formula; symmetry; system; theory; remark; result
zinc-blende SiGe; F-43m; Ga on Si's site next to interstitial H, an ordered alloy, charge -1, spin 1/2, about Cs symmetry, nucleus: Si with 1 H at 1.58 Å and 3 Ge at 2.37 Å, with the most spin; r2SCAN on HSE06 geometries; "this charge is never the stable one; probably depends on the cell's size"; net spin on the atom (in its Voronoi cell) 0.136 electrons
4H-SiC; P63mc; Pt on Si's site, 4H polytype, charge -2, spin 1, on the hexagonal site of Si, about C3v symmetry, nucleus: Si with 4 C at 1.82 to 1.91 Å, 3.1 Å from the atom with the most spin, mean of 3 alike; DD-PBE0 on HSE06 geometries; the ground state is unsure; net spin on the atom (in its Voronoi cell) 0.007 electrons
monoclinic hafnium oxide; P2_1/c, no. 14; S–Al complex (S_O–Al_Hf), charge 0, spin 1/2, on the O site with 3 Hf at a mean 2.08 Å, about C1 symmetry, nucleus: Hf with 7 O at 2.08 to 2.24 Å and 1 S at 3.02 Å, 3.02 Å from the atom with the most spin; DD-PBE0 on HSE06 geometries; this charge is never the stable one; net spin on the atom (in its Voronoi cell) -0.008 electrons
Si (silicon); -; S–Pt complex (S_Si–Pt_Si), charge +1, spin 1/2, about C1 symmetry, nucleus: Si with 3 Si at 2.34 to 2.37 Å and 1 Pt at 2.35 Å, 2.35 Å from the atom with the most spin; PBEsol on HSE06 geometries; -; net spin on the atom (in its Voronoi cell) 0.119 electrons
m-zirconia; -; Rh at the Zr position, charge 0, spin 1/2, about C1 symmetry, nucleus: Zr with 7 O at 2.06 to 2.28 Å, 3.41 Å from the atom with the most spin; r2SCAN on HSE06 geometries; -; net spin on the atom (in its Voronoi cell) 0.002 electrons
HfZrO4; Pc; Au on Hf's site, polar orthorhombic phase, Hf and Zr in alternate (001) planes, charge 0, spin 1/2, about C1 symmetry, nucleus: Au with 5 O at 2.00 to 2.20 Å, part of the defect, 2.2 Å from the atom with the most spin; r2SCAN on HSE06 geometries; -; net spin on the atom (in its Voronoi cell) 0.343 electrons
GaAs (gallium arsenide); -; Pt at the Ga position, charge 0, spin 3/2, about Td symmetry, nucleus: Ga with 4 As at 2.45 to 2.46 Å, 3.99 Å from the atom with the most spin, mean of 12 alike; DFT-HSE06; the ground state is unsure; "net spin on the atom (in its Voronoi cell) 0.026 electrons; net s spin on the atom (in its PAW sphere) 0.003 electrons; net p spin on the atom (in its PAW sphere) 0.011 electrons; net d spin on the atom (in its PAW sphere) 0.007 electrons"